Computed values

r²SCAN run on trigonal Mn4Fe5 (space group P-3m1) finished: formation energy = 0.10 eV/atom
r²SCAN run on Ca3RhBi3 (space group P21/m) finished: formation energy = -0.77 eV/atom
G0W0@r²SCAN run on orthorhombic Li4Be3O5 (space group Imm2) finished: theoretical excess of the least direct gap over the band gap by G0W0, before the exciton = 0.02 eV
r²SCAN run on tetragonal TaFe3Co8Ga4 (space group P4/mmm) finished: density = 9.55 g/cm³, energy above competing phases = 81 meV/atom, cohesive energy = 4.65 eV/atom, states at Fermi level = 0.31 per eV per atom
r²SCAN run on tetragonal LiTh3SbO5 (space group P4/nmm), (104) surface finished: surface energy = 0.90 J/m2
r²SCAN+rVV10 run on monoclinic NiGaTe2 (space group C2/m) finished: density = 6.48 g/cm³, energy above competing phases = 66 meV/atom, cohesive energy = 3.51 eV/atom, states at Fermi level = 0.45 per eV per atom
r²SCAN run on trigonal LiMnOs3 (space group P-3m1) finished: net magnetic moment = 0.00 μB/atom
r²SCAN run on tetragonal Ir2WO6 (space group P42/mnm), (211) surface finished: surface energy = 1.57 J/m2
r²SCAN+rVV10 run on monoclinic La2MgSnTe6 (space group Pm) finished: volume = 32.3 Å³/atom
r²SCAN run on rhombohedral WMoFe2 (space group R3m) finished: density = 12.11 g/cm³, energy above competing phases = 130 meV/atom, cohesive energy = 5.61 eV/atom, states at Fermi level = 0.85 per eV per atom
GGA-PBEsol run on rhombohedral LiCoNi4Ga2 (space group R-3m), (01-15) surface finished: work function = 4.20 eV
r²SCAN+rVV10 run on orthorhombic MgRu2Te5 (space group Pca21) finished: volume = 23.8 Å³/atom
r²SCAN run on monoclinic YCu5O4 (space group C2/c) finished: volume = 13.1 Å³/atom
r²SCAN run on monoclinic Li2Zn3P2H2 (space group P21) finished: formation energy = -0.38 eV/atom
r²SCAN run on CoAlB (space group I-4m2) finished: theoretical band gap = 0.00 eV
r²SCAN run on tetragonal TiCrGe (space group I4/mmm) finished: shear modulus = 75 GPa, Young's modulus = 186 GPa